Simulation summary

Within DFT-r2SCAN, GaPdRhMg in #216 is found to have an average volume per atom of 14.3 Å³/atom. Within DFT-r2SCAN, AgAcLiGe2 in #119 is found to have a R(450 nm) of 42 %, a R(550 nm) of 40 %, a R(633 nm) of 41 % and a R(650 nm) of 42 %. TaMnLa2N5 in #36 was studied in DFT-r2SCAN, where its DOS at EF with SOC equals 0.10 per eV per atom and its cohesive energy with SOC equals 5.96 eV per atom. Au2Zr3 in #123 was studied in DFT-r2SCAN, where its resistivity × MFP, worst axis equals 26.2 ×10⁻¹⁶ Ω m² and its transport spin polarisation equals -1 %. Within DFT-r2SCAN, Pd2PtAu2 in C2/m is found to have an EFG tensor eigenvalue Vzz for Pd of -1.88 ×10²¹ V/m², a Pd quadrupolar asymmetry parameter ηQ of 0.92, a modulus of the palladium nuclear quadrupole coupling e²Qq/h of 29.9 MHz and a Pd NQR frequency ν_NQR (highest line) of 8.02 MHz. Within DFT-r2SCAN, ZrZnTe2 in #38 is found to have an elastic constant C11 of 118 GPa, an elastic constant C12 of 47.5 GPa, an elastic constant C13 of 54.1 GPa, an elastic constant C22 of 130 GPa, an elastic constant C23 of 48.4 GPa and an elastic constant C33 of 53.2 GPa. Within r2SCAN+rVV10, YSn2Te4 in Cmcm is found to have a DOS(EF) of 0.41 per eV per atom. Within DFT-r2SCAN, MnZnGa in Cmcm is found to have an electron occupation of the 3d subshell per manganese atom of 5.8, a centre of gravity of the occupied Mn 3d states with respect to the Fermi energy of -2.80 eV, an electron occupation of the 3d subshell per zinc atom of 9.9, a centre of gravity of the occupied Zn 3d states with respect to the Fermi energy of -7.88 eV, an electron occupation of the 4s subshell per gallium atom of 1.4 and a centre of gravity of the occupied Ga 4s states with respect to the Fermi energy of -6.96 eV.